interstitial Zn atom in hydrogenated amorphous carbon (a-C:H) containing 36 at.% H, Fermi level at the middle of the band gap | HSE06 on r²SCAN geometries (remark: not checked against measurements; the glass is a bond-switching model; no lower charge was tried) | energetically favoured charge state: 0.00 e
an extra Mg atom in amorphous AlN, Fermi level at mid-gap | r²SCAN+rVV10 on r²SCAN geometries (remark: not checked against measurements; a learned potential made the glass) | energetically favoured charge state: 2 e
added molybdenum atom in amorphous SiOₓ at x = 1.5, Fermi level at the middle of the band gap | r²SCAN+rVV10 on r²SCAN geometries (remark: not checked against measurements; the glass is a bond-switching model; no lower charge was tried) | energetically favoured charge state: 0.00 e
single interstitial Al atom in a-Ga2O3, Fermi level at the middle of the band gap | r²SCAN+rVV10 on r²SCAN geometries (remark: not checked against measurements; a learned potential made the glass) | energetically favoured charge state: 3 e